- Ti2N (space group P42/mnm), Pd on Ti's site: optB86b-vdW on r2SCAN geometries (remark: not checked against measurements) dissolution energy of Pd with elemental bulk Pd and Ti as reference states 2.74 eV
- V_C near the SiO$_{2}$/4H-SiC(1-100) interface, on the 4H-SiC side, 2.1 Å from interface 2, site with 4 Si nearest neighbors: HSE06 (remark: one site in one model; this method missed its lab check) (0/-1) charge transition level above the VBM of 4H-SiC 2.63 eV, energy of the 4H-SiC CBM above the 0/-1 transition level 0.51 eV, (0/-1) charge transition level above the a-SiO$_{2}$ VBM 5.12 eV, thermodynamic transition level (0/-1), energy below the conduction band minimum of amorphous SiO$_{2}$ 2.35 eV, (-1/-2) charge transition level above the VBM of 4H-SiC 2.90 eV, energy of the 4H-SiC CBM above the -1/-2 transition level 0.23 eV
- Al(CH$_{3}$)$_{2}$Cl/RhAl(110) adsorption system (Al/Rh-terminated, 15.8 Al/nm² preadsorbed), 1.01 nm² of surface per periodic cell: optB88-vdW//rev-vdW-DF2 (remark: the same calculation in rev-vdW-DF2 missed its lab check on clean surfaces) energy of adsorption (negative = exothermic) -1.41 eV, shift in adsorption energy vs. the clean surface (positive if weaker) 0.16 eV
- amorphous Ga-Zn oxide (Ga:Zn = 2:1), O atom (bonded to 2 Ga and 1 Zn; 2.82 Å from the defect) at interstitial H (charge -1; as H on metal; nearest metals Ga at 1.6 Å, Zn at 1.8 Å, Ga at 3.0 Å, Ga at 3.1 Å and Ga at 3.2 Å): LAK on r2SCAN geometries (remark: such values missed their lab check; a learned potential made the glass; usually not the lowest form at this charge; includes a lasting rearrangement of the glass) C_Q(¹⁷O) 5.17 MHz
- Li migration along the fcc Rh Σ11 (113)[1-10] symmetric tilt GB: r²SCAN (remark: this method missed its lab check) E$_{a}$ along [1-10], with any defect formation energy included 2.36 eV, E$_{a}$ along [33-2], with any defect formation energy included 3.09 eV, change in diffusion activation energy from bulk to boundary (direction of lowest activation energy) -1.10 eV, activation energy of the triple product sδD_gb minus that of bulk diffusion (easiest direction) -1.24 eV
- (101) face of α-cristobalite (SiO$_{2}$) bearing 4.9 single silanols (≡Si–OH) per square nanometre, reaction O-SiH2Me* + O → O-SiH2(CH2)* + OH (hydrogen abstraction by a radical; following O-H* + SiH3Me → O-SiH2Me* + H2; the grafted Si is bonded to one O of the surface), calculated in a cell of 1.63 square nanometers: HSE06-D3(BJ)//r2SCAN+rVV10 (remark: not checked against measurements) energy of the separated products relative to the separated reactants 0.00 eV
- SrTiO$_{3}$ (amorphous), reaction Ti-O + HF → Ti-F + H-O of one molecule with one Ti-O bond, at one 1.8 Å bond picked as typical, with the attacked Ti bonded to 4 O, and the leaving O to 1 Ti and 3 Sr at angles of 109°, 114° and 124° to the bond, before the molecule comes: r2SCAN+rVV10 (remark: a learned potential made the glass) q$_{Bader}$(attacked Ti) 2.15 e, partial charge (Bader) on the leaving O -1.32 e
- initially clean Si(100)-p(2×2) (asymmetric dimers) with 1.7 HBr/nm² added, recoil ejection of H from the surface, 3.7 eV H recoil perpendicular to and away from the surface, site 0.64 Å below the outermost atom, 1 H–Si surface bond, cell area 1.18 nm², 0 K, one run: r2SCAN molecular dynamics local moment μ_H (within atomic spheres, t = 2.14 fs) 0.00 Bohr magnetons, local moment μ_H (within atomic spheres, t = 4.96 fs) 0.00 Bohr magnetons, local moment μ_H (within atomic spheres, t = 9.24 fs) 0.33 Bohr magnetons, local moment μ_H (within atomic spheres, t = 15.34 fs) 0.36 Bohr magnetons
- Ge, Cd$_\text{Ge}$, at the measured lattice, charge 0, spin 1, about C3v symmetry, nucleus: Cd with 4 Ge at 2.51 to 2.57 Å, part of the defect, 2.57 Å from the atom with the most spin: PBEsol on HSE06 geometries (remark: probably depends on the cell's size; sensitive to the k-mesh) N↑ − N↓ in the atom's Voronoi cell 0.112 electrons
- reaction TiCpCl3* → TiCl3* + (Cp)* on Al-terminated Al3Ti(110) precovered with 5.0 C2H5 per nm², 1.4 nm² of surface per periodic cell: rev-vdW-DF2 (remark: this method missed its lab check on clean surfaces' barriers; the program warned about an electronic state; the layer rearranges into a higher form than its reference, and a lower one may exist; a lower path, on which other bonds change too, may exist) forward activation barrier from the adsorbed reactant 3.76 eV, energy of the activated complex relative to the reactant in the gas phase 3.29 eV
- GaN(0001) with Cl at three quarters of a monolayer relative to the top Ga layer, etch step *GaCl + *N + HF(g) + HF(g) → *GaCl-F + *N-H + HF(g), where F is shared with Ga and Ga (HF splitting its H-F bond over GaCl and N, with a second HF as the proton's relay), one N at the site coordinated before the step to Ga at 1.93, 1.94, 1.95 and 1.98 Å, 1.05 nm² simulation cell: r2SCAN+rVV10 (remark: not checked against measurements; other bonds change too; the polar slab has an unscreened field) total adsorption energy of both molecules before reaction, negative if bound -1.20 eV, ΔE (separated reactants → separated products, best site) 0.31 eV
- amorphous multicomponent oxide with In, Ga and Zn cations in a mole ratio of 3:1:1, Zn atom (with a share of the trapped electrons; neighbours O at 2.07, 2.14, 2.19 and 2.27 Å; nearest metal Zn at 2.73 Å; 1.46 Å from the defect) at an O vacancy (charge 0; the missing O was bonded to 2 In and 2 Zn; nearest metals Zn at 1.4 Å, Zn at 1.5 Å, In at 2.4 Å, In at 2.6 Å and Zn at 3.6 Å): r²SCAN (remark: not checked against measurements; a learned potential made the glass; with the core hole its sign may differ) initial-state contribution to the Zn 1s binding energy shift from the average over Zn atoms in the defect-free film 1.04 eV, initial-state ΔBE(Zn 1s) vs. the same atom without the defect 1.09 eV
- GaP, (V$_\text{P}$ + Si$_\text{Ga}$) complex, charge -1, spin 1/2, about C1 symmetry, nucleus: P with 4 Ga at 2.35 to 2.39 Å, 2.39 Å from the atom with the most spin: PBEsol on HSE06 geometries (remark: a lower, rearranged state exists; the isotropic part lacks core polarization; in a test radical the isotropic part was over 25% off the all-electron value) ³¹P Fermi contact hyperfine constant 122 MHz, ³¹P anisotropic hyperfine coupling constant b (A∥ = a + 2b) 14.7 MHz
- β-Ga$_{2}$O$_{3}$ (space group C2/m), Pd$_\text{Ga}$, charge -1, spin 1, on the Ga site with 6 O at a mean 2.00 Å, about Cs symmetry, nucleus: Ga with 6 O at 1.95 to 2.10 Å, 3.1 Å from the atom with the most spin, mean of 2 alike: PBEsol on HSE06 geometries ⁶⁹Ga quadrupole coupling constant 13.2 MHz, N↑ − N↓ in the atom's Voronoi cell -0.001 electrons
- GaN:Ti (P63mc, [Ti] = 2.7×10²¹ cm⁻³, 6.25% of Ga sites), supercell with periodic neutral dopants, lattice constants from r2SCAN for the undoped host, m site, no spin-orbit: LAK on r2SCAN geometries (remark: not checked against measurements; another form is close in energy, and other methods may prefer it; dopant states pin the Fermi level, so the carrier count is an estimate) total spin moment per impurity 0.95 Bohr magnetons, spin magnetic moment at the Ti site 0.79 Bohr magnetons, magnetic moment on the nearest neighbors of Ti -0.04 Bohr magnetons
- amorphous oxide of In and Ga in the atomic ratio 1:2, In atom (with a share of the trapped electrons; neighbours O at 2.13, 2.24, 2.27 and 2.44 Å; nearest metal In at 2.94 Å; 1.9 Å from the defect) at an O vacancy holding one H (charge -1; as H on metal; the missing O was bonded to 2 In and 1 Ga; nearest metals In at 1.9 Å, In at 1.9 Å, Ga at 1.9 Å, In at 3.3 Å and Ga at 3.5 Å): r²SCAN (remark: a learned potential made the glass; metals trap two of the electrons, and in HSE06 such forms are almost never as stable as charge +1) s-electron gain inside the atomic sphere vs. the same atom with no defect 0.15